bare rutile SnO2(110), ordered monolayer of the phosphonic acid C6H6F9O3P (R-PO(OH)2 → RPO3H* + H*, R = 1H,1H,2H,2H-perfluorohexyl, H* on a surface anion), 1.86 molecules per nm², 2 per cell | rev-vdW-DF2 (remark: this kind of calculation missed its lab check; sensitive to the slab's thickness; such tilts were far too large; protons moved, so the layer isn't quite the equation's product) | mean chain tilt from the substrate normal 76.5 °
bare TiN(100), ordered monolayer of the thiol C6H5F9S (R-SH → RS* + ½ H2, R = 1H,1H,2H,2H-perfluorohexyl), 3.2 molecules per nm², 2 per cell | rev-vdW-DF2 (remark: this kind of calculation missed its lab check; such tilts were far too large) | mean chain tilt from the substrate normal 45.5 °
pristine (0001) surface of hexagonal La2O3, ordered monolayer of the amine C12H27N (R-NH2 → RNH2*, R = dodecyl), 2.99 molecules per nm², 2 per cell | rev-vdW-DF2 (remark: this kind of calculation missed its lab check; such tilts were far too large) | mean chain tilt from the substrate normal 59.5 °
bare CoSi2(111), ending in a Si-Co-Si trilayer, ordered monolayer of the carboxylic acid C5H10O2 (R-COOH → RCOO* + ½ H2, R = butyl), 4.1 molecules per nm², 2 per cell | rev-vdW-DF2 (remark: this kind of calculation missed its lab check; such tilts were far too large) | mean chain tilt from the substrate normal 45.5 °
bare Ag(111) surface, ordered monolayer of the amine C8H19N (R-NH2 → RNH2*, R = octyl), 3.97 molecules per nm², 2 per cell | rev-vdW-DF2 (remark: this kind of calculation missed its lab check; such tilts were far too large; not every molecule is bonded to the surface) | mean chain tilt from the substrate normal 44.5 °
Si(110), with one H on each top Si atom, ordered monolayer of the alkene C20H40 (Si-H* + R-CH=CH2 → Si-CH2CH2R*, R = octadecyl), 4.79 molecules per nm², 2 per cell | rev-vdW-DF2 (remark: this kind of calculation missed its lab check; such tilts were far too large) | mean chain tilt from the substrate normal 35 °
OH-terminated α-Al2O3(0001) with a bridging OH density of 15.3 nm⁻², ordered monolayer of the aminosilane C10H12F5NSi (O-H* + R-SiMe2(NMe2) → O-SiMe2R* + HNMe2, R = pentafluorophenyl), 3.41 molecules per nm², 2 per cell | rev-vdW-DF2 (remark: this kind of calculation missed its lab check; such tilts were far too large; includes a rearrangement of the surface) | mean chain tilt from the substrate normal 24 °
bare Ru(10-10) surface, ordered monolayer of the carboxylic acid C9H18O2 (R-COOH → RCOO* + ½ H2, R = octyl), 3.49 molecules per nm², 2 per cell | rev-vdW-DF2 (remark: this kind of calculation missed its lab check; such tilts were far too large) | mean chain tilt from the substrate normal 53 °
bare Ta(110) surface, ordered monolayer of the alcohol C12H26O (R-OH → RO* + ½ H2, R = dodecyl), 3.72 molecules per nm², 2 per cell | rev-vdW-DF2 (remark: this kind of calculation missed its lab check; such tilts were far too large) | mean chain tilt from the substrate normal 50.5 °
bare Au(111) surface, ordered monolayer of the carboxylic acid C12H24O2 (R-COOH → RCOO* + ½ H2, R = undecyl), 3.92 molecules per nm², 2 per cell | rev-vdW-DF2 (remark: this kind of calculation missed its lab check; such tilts were far too large; without the herringbone reconstruction) | mean chain tilt from the substrate normal 50 °
unpassivated tetragonal W2N(001) slab with the β-Mo2N structure, ordered monolayer of the carboxylic acid C5H10O2 (R-COOH → RCOO* + ½ H2, R = butyl), 3.64 molecules per nm², 2 per cell | rev-vdW-DF2 (remark: this kind of calculation missed its lab check; such tilts were far too large) | mean chain tilt from the substrate normal 68 °
unmodified NiAl (110) surface, ordered monolayer of the phosphonic acid C10H6F17O3P (R-PO(OH)2 → RPO3H* + ½ H2, R = 1H,1H,2H,2H-perfluorodecyl), 3.46 molecules per nm², 2 per cell | rev-vdW-DF2 (remark: this kind of calculation missed its lab check; such tilts were far too large) | mean chain tilt from the substrate normal 30.5 °
unmodified RuAl (110) surface, ordered monolayer of the alkyne C20H38 (R-C≡CH → RCC* + ½ H2, R = octadecyl), 5.32 molecules per nm², 2 per cell | rev-vdW-DF2 (remark: this kind of calculation missed its lab check; r2SCAN+rVV10's magnetism here may be an artefact; such tilts were far too large) | mean chain tilt from the substrate normal 24.5 °
bare Ti(0001) surface, ordered monolayer of the carboxylic acid C5H10O2 (R-COOH → RCOO* + ½ H2, R = butyl), 5.39 molecules per nm², 2 per cell | rev-vdW-DF2 (remark: this kind of calculation missed its lab check; r2SCAN+rVV10's magnetism here may be an artefact; such tilts were far too large; a carboxylate has bent over, and binds through its carbon too; without spin, though the layer may be magnetic) | mean chain tilt from the substrate normal 37 °